DFT results

HSE06 predicts that TaMoSi2 in Pmm2 has a calculated band gap of 0.00 eV.